crystal  space group  system  functional  remark  result
cubic hafnium vanadate  Pa-3  vanadium antisite on the Hf site  r2SCAN with HSE06 band edges  -  transition level ε(2−/−) measured down from the CBM 0.29 eV
DyMoO4Cl  C2/m  Nb on Mo's site, in the growth that favours it most  r2SCAN with HSE06 band edges  further charges may be stable  ΔHf (EF = E_VBM + Eg/2) 1.64 eV
amorphous InGaZnO4  -  Se on In's site  DFT-HSE06  this method failed its lab check; a learned potential made the glass  σ[ε(+3/+2)] over sites, level referenced to the VBM 0.37 eV; σ[ε(+3/+1)] over sites, level referenced to the VBM 0.24 eV
Mg8Pt2Au  Immm  -  DFT-r2SCAN  -  Au-site Vzz 13.8 ×10²¹ V/m²; electric field gradient asymmetry η at the gold nucleus 0.99; magnitude of e²qQ/h at the Au site 182 MHz; highest-frequency Au NQR line 105 MHz
SiC(110) (F-43m)/cubic Y3Al5O12(110)  -  -  r2SCAN+rVV10  -  work of separation W_sep 1.65 J/m2; interface dipole potential 0.83 eV
interface between a-Ti0.8Zr0.2O2 and SiGe3  -  -  DFT-r2SCAN  a learned potential made the glass; this method failed its lab check  density ρ of the insulating film 3.674 g/cm3; ε∞ of the gate dielectric 4.590
monoclinic indium orthotantalate  -  Ta-site W, growth conditions most conducive to defect formation  r2SCAN with HSE06 band edges  -  ΔHf (EF = E_VBM + Eg/2) -0.95 eV
Pb9TiO11  P4  -  r2SCAN + SOC  -  intrinsic carrier density at 900 K 1e+15 cm⁻³
foordite tin niobate  -  Nb interstitial, growth conditions most conducive to defect formation  r2SCAN with HSE06 band edges  -  ΔHf (EF = E_VBM + Eg/2) 1.23 eV
perovskite KMgF3  Pm-3m  V on Mg's site, in the growth that favours it most  r2SCAN with HSE06 band edges  -  ΔHf (EF = E_VBM + Eg/2) -0.56 eV
KAuPuSe3  Cmcm  -  r2SCAN+rVV10  -  magnitude of e²qQ/h at the Au site 165 MHz; highest-frequency Au NQR line 83.4 MHz
HfAuIn  F-43m  -  DFT-r2SCAN  -  polaron mass for holes 0.89 m0
cubic PaN(100)/cubic MgAl2O4(100)  -  -  r2SCAN+rVV10  this method failed a lab check: work of separation  work of separation W_sep 1.62 J/m2
MgAu2Ga2  P63/mmc  197Au Mössbauer spectrum  DFT-r2SCAN  -  Au quadrupole splitting -0.17 mm/s
CaMnN2  Pnma  -  r2SCAN + SOC  -  magnetocrystalline anisotropy K 0.16 MJ/m³; E_MAE 0.050 meV per magnetic atom
FeIn(AsO4)2  I-4m2  -  r2SCAN + SOC  -  orbital magnetic moment of iron with spins along [110] 0.017 Bohr magnetons; orbital magnetic moment of iron with spins along c 0.016 Bohr magnetons
Sc4CoZn3  P4/mmm  -  r2SCAN + SOC  -  magnetocrystalline anisotropy K -0.032 MJ/m³; E_MAE -0.028 meV per magnetic atom
tetragonal Nb4O5(201)/tetragonal MgF2(110)  -  -  r2SCAN+rVV10  -  interface dipole potential -0.63 eV
NbCo4Ga  F-43m  -  DFT-r2SCAN  -  magnon stiffness constant D 285 meV Å²; micromagnetic exchange stiffness 9.2 pJ/m
La3AuSiSe7  P63  -  r2SCAN+rVV10  -  magnitude of e²qQ/h at the Au site 459 MHz; highest-frequency Au NQR line 229 MHz
BaAgPdF6  P1  -  DFT-r2SCAN  -  √⟨u_a²⟩ of Pd at 298 K 0.110 Å; √⟨u_b²⟩ of Pd at 298 K 0.089 Å; root mean square atomic displacement (Pd, ∥ c, 298 K) 0.090 Å; √⟨u_a²⟩ of F at 298 K 0.144 Å; √⟨u_b²⟩ of F at 298 K 0.133 Å; root mean square atomic displacement (F, ∥ c, 298 K) 0.132 Å
cubic ZnAl2S4(100)/hexagonal BaNiO3(11-20) heterojunction  -  -  r2SCAN+rVV10 with HSE06 band edges  this method missed its lab check  valence band lineup (ZnAl2S4 measured from BaNiO3) 1.94 eV; conduction band lineup (ZnAl2S4 measured from BaNiO3) 2.18 eV
cubic InP(100)/tetragonal MgSiAs2(001), lattice match 2  -  -  r2SCAN+rVV10  -  ideal work of separation 2.10 J/m2; interface dipole energy 0.04 eV
Ba2InTcO6  Fm-3m  -  DFT-r2SCAN  -  magnon stiffness constant D 381 meV Å²; micromagnetic exchange stiffness 2.2 pJ/m
W6PCl17  C2  -  r2SCAN+U+rVV10  -  √⟨u_a²⟩ of Cl at 298 K 0.136 Å; √⟨u_b²⟩ of Cl at 298 K 0.144 Å; root mean square atomic displacement (Cl, ∥ c, 298 K) 0.136 Å
La4AuGaO  Cmcm  -  DFT-r2SCAN  -  Au-site Vzz 47.2 ×10²¹ V/m²; electric field gradient asymmetry η at the gold nucleus 0.02; magnitude of e²qQ/h at the Au site 625 MHz; highest-frequency Au NQR line 312 MHz
BaSrZn2O2Se2  P3m1  Sr vacancy  r2SCAN with HSE06 band edges  further charges may be stable  emission FWHM at 300 K for electron capture in charge state -1 0.44 eV
Rh2IrGa4  Cmmm  193Ir Mössbauer spectrum  DFT-r2SCAN  -  Ir quadrupole splitting 1.95 mm/s; Ir-site Vzz 12.6 ×10²¹ V/m²; electric field gradient asymmetry η at the iridium nucleus 0.02
Cs2Pb(NO3)2Cl2  I41/amd  n-type conduction  HSE06 + SOC  -  thermoelectric power (TEP) at 600 K with doping of 1e+18 per cubic centimetre -552 μV K⁻¹; thermoelectric power (TEP) at 600 K with doping of 1e+19 per cubic centimetre -354 μV K⁻¹; thermoelectric power (TEP) at 600 K with doping of 1e+20 per cubic centimetre -154 μV K⁻¹; thermoelectric power (TEP) at 600 K with doping of 1e+21 per cubic centimetre -29 μV K⁻¹
RbIrTe2  R-3m  -  r2SCAN+rVV10  -  magnitude of e²qQ/h at the Ir site 202 MHz; highest-frequency Ir NQR line 101 MHz
kyanite (Al2SiO5)  P-1  V on Al's site, site 2i at 0.45 0.7 0.7  r2SCAN with HSE06 band edges  -  emission FWHM at 300 K for electron capture in charge state +1 0.79 eV
ZnAl2Te2Se2  C2  -  r2SCAN+rVV10  -  rms vibrational amplitude of zinc along a single axis at T = 0 K 0.050 Å; rms vibrational amplitude of aluminum along a single axis at T = 0 K 0.053 Å; rms vibrational amplitude of tellurium along a single axis at T = 0 K 0.040 Å; rms vibrational amplitude of selenium along a single axis at T = 0 K 0.045 Å